Calculated properties

## W3Ti [Pm-3n]
DFT-LDA results
density of states within about 0.2 eV of the Fermi level: 1.007 states/eV per atom

## beta-F2Kr, at 1.5 GPa
r2SCAN+rVV10 results
lowest optical phonon at the zone centre (negative if imaginary): 36.05 cm⁻¹

## vacancy-ordered double perovskite Cl6Rb2Sn, under uniaxial strain of +1% in the [001] direction
r2SCAN+D3(BJ) results
energy relative to the unstrained cell: 0.150 meV/atom
uniaxial stress, positive in tension: 0.178 GPa

## AgAl4Mg [C2/m, #12], +1.6% (001) biaxial strain
DFT (PBEsol) results
remark: doubtful
energy relative to the unstrained cell: 2.782 meV/atom

## ordered Sn0.1Si0.7Ge0.2 [Cm, #8]
PET-OMAD-S (machine-learned potential) results
longitudinal speed of sound in a polycrystal: 6.135 km/s
transverse speed of sound in a polycrystal: 3.464 km/s
elastic Debye temperature: 411.3 K

## ordered Zn0.25Mg0.75 [P-6m2, #187]
DFT (PBEsol) results
lowest optical phonon at the zone centre (negative if imaginary): 85.36 cm⁻¹

## S3Se3Sn2Zr [P3m1, #156], under uniaxial strain of -0.75% in the [11-20] direction
rVV10 results
remark: without LO-TO splitting
top optical phonon: 308 cm⁻¹

## ordered Hf0.5Zr0.5V5 [C2/m, #12]
HSE06 hybrid DFT results
remark: doubtful: it includes the strain energy of another functional's geometry
energy of formation: 0.16 eV per atom

## Cl6GeNa2Sr [R3, #146]
MACE-MPA-0 (machine-learned potential) results
energy of formation: -1.81 eV per atom

## AlCu2Sn3 [Fmm2, #42], -3.6% strain along the [010] axis, no transverse cell relaxation
DFT (PBEsol) results
density of states within about 0.2 eV of the Fermi level: 0.347 states/eV per atom
energy relative to the unstrained cell: 11.02 meV/atom
uniaxial stress, positive in tension: -5.527 GPa

## AlGa2Li3O6 [P-31m, #162]
HISS results
computed band gap: 7.77 eV

## Cu2In [P4/nmm]
PBEsol+SOC results
density of states within about 0.2 eV of the Fermi level: 0.378 states/eV per atom